- NaScO2 [Fd-3m]: PBEsol mean linear thermal expansion coefficient at 300 K (full QHA, PBEsol) 14.4 ppm/°C, fraction of the positive thermal expansion canceled by negative-Grüneisen modes at 300 K (PBEsol) 0.0 %
- orthorhombic Cs2S4TaTl [Cmc21]: r2SCAN+rVV10 net magnetization 0.00 μB/atom